europium palladium germanide (Eu₁₂Pd₆Ge) in Im3̄ / PBE+U / maximum local spin moment: 6.800 μB
strontium iron fluoride (Sr₂Fe₇F₁₈) in P1̄ / r2SCAN / maximum local spin moment: 3.690 μB
Ti3Ni20B6 in Fm-3m / PBE / maximum local spin moment: 0.000 μB
Cl2 Fe1 Ga1 O2, two-dimensional structure / PBEsol / maximum local spin moment: 3.674 μB